ωB97X-D3(BJ) run on gaseous HNMe2, name: dimethylamine finished: zero-point energy = 2.534 eV